Crystal & Symmetry & Case & Method & Remark & Result \\
\hline
ScPtCd intermetallic & I4mm & - & PBEsol & - & electronic density of states near the Fermi level (within about 0.2 eV) 0.320 states/eV per atom; ⟨vF⟩ 5.417 10⁵ m/s; modulus of rigidity (Hill average) 46.96 GPa; aggregate Young's modulus Y (VRH) 124.5 GPa; single-crystal elastic constant C11 158.2 GPa; single-crystal elastic constant C12 126.2 GPa \\
cesium potassium osmium oxide (CsKOsO₄) & I-4 & in the CsRbOsO₄ lattice & r2SCAN & without LO-TO splitting & top zone-centre optical mode 891 cm-1 \\
cesium sodium lanthanum oxide (CsNaLa₂O₄) & P-6m2 & - & vdW-DF-cx & - & computed lowest direct bandgap 3.326 eV \\
ZrTiPt2Si2 & P-4m2 & -4.5% biaxial strain in the (001) plane & LDA & - & energy relative to the unstrained structure 53.11 meV/atom; average in-plane normal stress (+ tensile, − compressive) -10.88 GPa \\